Calculated properties

Q: What does r²SCAN+rVV10 give for Pr2BC (C2/m) (remark: metallic, and in good metals electrons carry most of the heat)?
A: The bulk over shear modulus is 2.16, the longitudinal sound speed is 3.75 km/s, the transverse sound speed is 2.00 km/s, the mean sound speed is 2.24 km/s, the Debye temperature is 236 K and the minimum lattice thermal conductivity is 0.54 W/(m K).

Task: estimate the r²SCAN+rVV10 result for KNaOsBr6 (P-31c).
Answer: net moment 0.00 μB/atom